Crystal & System & Method & Remark & Permeation barrier (highest point on the lowest-barrier path through the glass, relative to the free gas) [eV] & Diffusion energy barrier ΔE_diff (top of the easiest pathway through the glass, with the lowest-energy site as zero) [eV] \\
\hline
amorphous SiO2 of ordinary density, built by bond switching & one H2O molecule, at one cell's bottleneck, centred 2.47 Å from the nearest atom of the undisturbed glass, closest contact H to O 1.75 Å & rev-vdW-DF2 on r2SCAN+rVV10 geometries & not checked against measurements; the glass is a bond-switching model; a lower path may be missing & 0.03 & 0.44 \\